DFT (r2SCAN) gives Nb<sub>6</sub>Mn<sub>6</sub>BeSi<sub>3</sub>As<sub>2</sub> [P2<sub>1</sub>/m] an enthalpy of formation of -0.52 eV atom⁻¹.
r²SCANh gives AgMnFeO<sub>4</sub> [P2/c] an enthalpy of formation of -1.48 eV atom⁻¹.
DFT (r2SCAN) predicts that ZrSi2N4 [R-3m] has an enthalpy of formation of -1.19 eV atom⁻¹.
r²SCAN+U gives B2CuO4 [P42/mcm, #132] an enthalpy of formation of -2.03 eV atom⁻¹.
DFT (r2SCAN) gives luzonite Ga<sub>0.75</sub>Al<sub>0.25</sub>As [P-43m] an enthalpy of formation of -0.49 eV atom⁻¹.
DFT (r2SCAN) predicts that Zr2Mo2Si [P4/nmm] has an enthalpy of formation of -0.22 eV atom⁻¹.
r²SCAN+U gives InTiF<sub>4</sub> [Pnna] an enthalpy of formation of -3.08 eV atom⁻¹.
DFT (r2SCAN) predicts that Ca<sub>4</sub>SiO<sub>2</sub> [C2/m] has an enthalpy of formation of -2.05 eV atom⁻¹.
DFT (r2SCAN) predicts that orthorhombic PdGe (without spin polarization) has an enthalpy of formation of -0.42 eV atom⁻¹.
DFT (r2SCAN) gives Tl2Sn2TaO5 [Pc] an enthalpy of formation of -1.77 eV atom⁻¹.
r²SCAN+rVV10 predicts that Zn<sub>4</sub>As<sub>2</sub>Se [P3m1] has an enthalpy of formation of -0.32 eV atom⁻¹.
r²SCAN+rVV10 gives La2FeS4 [P-1] an enthalpy of formation of -1.90 eV atom⁻¹.
DFT (r2SCAN) predicts that Ba<sub>2</sub>Sc<sub>2</sub>Te<sub>5</sub> [Cmcm] has an enthalpy of formation of -1.67 eV atom⁻¹.
DFT (r2SCAN) gives Ta<sub>3</sub>Fe<sub>2</sub>Si [Pm] an enthalpy of formation of -0.32 eV atom⁻¹.
r²SCAN+rVV10 predicts that NbSeF<sub>2</sub> [P4/mmm] has an enthalpy of formation of -2.17 eV atom⁻¹.
DFT (r2SCAN) predicts that CuF [Cmcm] has an enthalpy of formation of -1.14 eV atom⁻¹.